First-principles data

| Compound | Space group | Case | Method | Result |
|---|---|---|---|---|
| In2AlN3 | P-3m1 | (0001) plane strained biaxially by +2.4%, remaining dimensions unchanged | GLLB-SC | calculated smallest direct gap 1.691 eV |
| SbInS3 | R3c | - | HSE06 hybrid DFT | calculated smallest direct gap 1.881 eV; hole mass (harmonic mean over directions) 0.754 m_e |
| GaPOS3 | P1 | -2.4% uniaxial deformation along [001] | DD-r²SCANH | calculated smallest direct gap 5.024 eV |
| Al2Si2O7 | C2/m | - | sX-LDA | calculated smallest direct gap 7.022 eV |